Calculated properties

[r²SCAN+rVV10] Co₂PdNi [No. 119]: near-Fermi-level density of states (DOS, window half-width ≈ 0.4 eV) = 0.803 states/eV per atom, spin polarization P close to the Fermi level = -68.44 %, maximum local spin moment = 2.076 Bohr magnetons